First-principles data

* cassiterite (SnO2), O vacancy (V_O), net magnetization 1 μB (q = +1), 0 μB (q = 0): HISS (remark: this method missed its lab check) (+1/0) thermodynamic transition level above the valence band edge 3.26 eV, (+1/0) thermodynamic transition level below the conduction band edge 0.79 eV
* N_ad on free-standing ML GaSe: r2SCAN+rVV10 (remark: the same atoms are lower as another defect; such values missed their lab check) (+1/0) thermodynamic transition level above the valence band edge -0.14 eV, (+1/0) thermodynamic transition level below the conduction band edge 2.73 eV, ε(+1/0) vs. vacuum -6.22 eV, (0/−1) thermodynamic transition level above the valence band edge 1.69 eV, (0/−1) thermodynamic transition level below the conduction band edge 0.90 eV, ε(0/-1) vs. vacuum -4.39 eV
* wurtzite BeO (P63mc), B on Be's site, net spin 0 μB at charge +1 and 1 μB at charge 0: DD-r2SCAN (remark: one charge is never the lowest (negative U)) (+1/0) thermodynamic transition level above the valence band edge 9.26 eV, (+1/0) thermodynamic transition level below the conduction band edge 2.46 eV
* wurtzite AlN (P63mc), Zr on Al's site next to Zr on Al's site, in its lowest form at each charge: HSE06 (remark: the spin is unsure; its two charges lie on unlike sites or axes; not checked against measurements) (+1/0) thermodynamic transition level above the valence band edge 4.03 eV, pressure coefficient of ε(+1/0) − E_V -2 meV/GPa, pressure coefficient of E_C − ε(+1/0) 46 meV/GPa